Simulation summary

With HSE06, we obtain for rhombohedral Cs2K2ZnBiSb (R3m) a V/N of 49.5 Å³/atom.
Calculations on VNiGe (P21/m) with PBEsol yield a V/N of 12.4 Å³/atom.